amorphous In-Ga-Zn oxide (In:Ga:Zn = 2:1:2), O atom (bonded to 1 In, 1 Ga and 2 Zn at 1.90 to 2.11 Å), defect-free, quenched sample 1 | HSE06 on r2SCAN geometries (remark: such values missed their lab check; a learned potential made the glass) | ¹⁷O quadrupole coupling C_Q (eQV_zz/h): 1.51 MHz
low-density amorphous InGaZnO<sub>4</sub> (4.75 g/cm³), O atom (bonded to 2 In and 1 Zn; 3.28 Å from the defect) at an O vacancy (charge 0; the missing O was bonded to 2 In and 1 Ga; nearest metals Ga at 1.4 Å, In at 1.7 Å, In at 2.3 Å, Ga at 3.3 Å and Zn at 3.8 Å) | HSE06 on r2SCAN geometries (remark: such values missed their lab check; a learned potential made the glass) | ¹⁷O quadrupole coupling C_Q (eQV_zz/h): 5.81 MHz
amorphous indium gallium zinc oxide with an atomic ratio of In:Ga:Zn = 4:1:1, O atom (bonded to 2 In and 2 Zn; 3.56 Å from the defect) at interstitial H (charge +1; as a hydroxyl; nearest metals In at 2.6 Å, In at 2.6 Å, In at 2.7 Å, In at 3.2 Å and In at 3.5 Å) | LAK on r2SCAN geometries (remark: such values missed their lab check; a learned potential made the glass; the structure isn't a minimum in HSE06) | ¹⁷O quadrupole coupling C_Q (eQV_zz/h): -2.36 MHz
amorphous In-Ga-Zn oxide (In:Ga:Zn = 1:1:2), O atom (neighbours Ga at 1.86 Å (which has 4 O), Zn at 2.04 Å (4 O), In at 2.13 Å (4 O), In at 2.46 Å (6 O); 2.4 Å from the defect) at an O vacancy holding one H (charge +1; as H on metal; the missing O was bonded to 1 In, 1 Ga and 2 Zn; nearest metals Zn at 2.0 Å, Zn at 2.0 Å, In at 2.2 Å, Ga at 2.5 Å and Zn at 3.4 Å) | LAK on r2SCAN geometries (remark: such values missed their lab check; a learned potential made the glass) | ¹⁷O quadrupole coupling C_Q (eQV_zz/h): 3.99 MHz | electric-field-gradient (EFG) asymmetry η: 0.12
amorphous In-Ga-Zn oxide (In:Ga:Zn = 2:2:1), O atom (bonded to 2 In and 1 Ga at 1.82 to 2.17 Å), defect-free, quenched sample 7 | r2SCAN (remark: such values missed their lab check; a learned potential made the glass) | ¹⁷O quadrupole coupling C_Q (eQV_zz/h): 4.58 MHz | electric-field-gradient (EFG) asymmetry η: 0.72
amorphous indium gallium zinc oxide with an atomic ratio of In:Ga:Zn = 5:1:3, O atom (bonded to 3 In; to 3 In and 1 Zn without the defect; 3.09 Å from the defect) at interstitial H (charge -1; as H on metal; nearest metals Zn at 1.7 Å, In at 1.9 Å, In at 2.9 Å, Zn at 3.1 Å and In at 3.5 Å) | HSE06 on r2SCAN geometries (remark: such values missed their lab check; a learned potential made the glass; usually not the lowest form at this charge; includes a lasting rearrangement of the glass) | ¹⁷O quadrupole coupling C_Q (eQV_zz/h): 4.12 MHz
amorphous In-Ga-Zn oxide (In:Ga:Zn = 2:1:1), O atom (bonded to 2 In and 1 Ga at 1.84 to 2.13 Å), defect-free, quenched sample 5 | r2SCAN (remark: such values missed their lab check; a learned potential made the glass) | ¹⁷O quadrupole coupling C_Q (eQV_zz/h): 4.43 MHz | electric-field-gradient (EFG) asymmetry η: 0.25
amorphous indium gallium zinc oxide with an atomic ratio of In:Ga:Zn = 4:2:3, O atom (bonded to 2 In and 1 Ga; 3.85 Å from the defect) at an O vacancy (charge 0; the missing O was bonded to 1 In, 1 Ga and 2 Zn; nearest metals Ga at 1.7 Å, Zn at 1.9 Å, Zn at 2.0 Å, In at 2.9 Å and Ga at 3.2 Å) | LAK on r2SCAN geometries (remark: such values missed their lab check; a learned potential made the glass) | ¹⁷O quadrupole coupling C_Q (eQV_zz/h): 6.19 MHz
amorphous In-Ga-Zn oxide (In:Ga:Zn = 10:1:1), O atom (bonded to 2 In, 1 Ga and 1 Zn; 3.52 Å from the defect) at an O vacancy (charge +2; the missing O was bonded to 2 In, 1 Ga and 1 Zn; nearest metals Zn at 1.9 Å, In at 2.3 Å, In at 2.5 Å, Ga at 2.5 Å and Ga at 3.6 Å) | LAK on r2SCAN geometries (remark: such values missed their lab check; a learned potential made the glass) | ¹⁷O quadrupole coupling C_Q (eQV_zz/h): 2.64 MHz
amorphous indium gallium zinc oxide with an atomic ratio of In:Ga:Zn = 1:3:2, O atom (bonded to 2 In, 1 Ga and 1 Zn; 3.42 Å from the defect) at an O vacancy holding one H (charge -1; as H on metal; the missing O was bonded to 3 Ga; nearest metals Ga at 1.4 Å, In at 2.1 Å, Zn at 2.4 Å, Ga at 3.3 Å and Ga at 3.4 Å) | HSE06 on r2SCAN geometries (remark: such values missed their lab check; a learned potential made the glass; metals trap two of the electrons, and in HSE06 such forms are almost never as stable as charge +1) | ¹⁷O quadrupole coupling C_Q (eQV_zz/h): -2.06 MHz
Ga<sub>2</sub>O<sub>3</sub> with an amorphous structure, O atom (bonded to 3 Ga at 1.88 to 1.98 Å), sample 4, generated by quenching, no defect introduced | HSE06 on r2SCAN geometries (remark: such values missed their lab check; a learned potential made the glass) | ¹⁷O quadrupole coupling C_Q (eQV_zz/h): 6.90 MHz
amorphous indium gallium zinc oxide with an atomic ratio of In:Ga:Zn = 3:2:1, O atom (bonded to 3 In and 1 Ga; 3.29 Å from the defect) at an O vacancy (charge 0; the missing O was bonded to 2 In and 1 Ga; nearest metals In at 1.8 Å, In at 2.3 Å, Ga at 2.6 Å, Ga at 3.0 Å and Ga at 3.3 Å) | r2SCAN (remark: such values missed their lab check; a learned potential made the glass; it may ionize in a larger cell) | ¹⁷O quadrupole coupling C_Q (eQV_zz/h): 2.03 MHz | electric-field-gradient (EFG) asymmetry η: 0.78
amorphous In-Ga-Zn oxide (In:Ga:Zn = 3:1:2), O atom (bonded to 2 In and 1 Zn at 1.95 to 2.08 Å), defect-free, quenched sample 7 | r2SCAN with semicore states (remark: such values missed their lab check; a learned potential made the glass) | ¹⁷O quadrupole coupling C_Q (eQV_zz/h): 3.30 MHz
amorphous indium gallium zinc oxide with an atomic ratio of In:Ga:Zn = 1:3:6, O atom (bonded to 1 Ga and 3 Zn at 1.87 to 2.13 Å), sample 4, generated by quenching, no defect introduced | r2SCAN with semicore states (remark: such values missed their lab check; a learned potential made the glass) | ¹⁷O quadrupole coupling C_Q (eQV_zz/h): 0.80 MHz
amorphous In-Ga oxide (In:Ga = 3:1), O atom (bonded to 3 Ga; 3.00 Å from the defect) at an O vacancy holding one H (charge +1; as H on metal; the missing O was bonded to 1 In and 2 Ga; nearest metals Ga at 1.7 Å, In at 2.2 Å, Ga at 2.4 Å, Ga at 2.7 Å and Ga at 3.5 Å) | HSE06 on r2SCAN geometries (remark: such values missed their lab check; a learned potential made the glass) | ¹⁷O quadrupole coupling C_Q (eQV_zz/h): 7.33 MHz
amorphous In-Ga-Zn oxide (In:Ga:Zn = 1:1:4), O atom (bonded to 1 In and 3 Zn; 3.95 Å from the defect) at an O vacancy (charge +2; the missing O was bonded to 1 In and 3 Zn; nearest metals Zn at 2.0 Å, Zn at 2.3 Å, In at 2.4 Å, Zn at 2.6 Å and Zn at 3.3 Å) | LAK on r2SCAN geometries (remark: such values missed their lab check; a learned potential made the glass) | ¹⁷O quadrupole coupling C_Q (eQV_zz/h): -2.23 MHz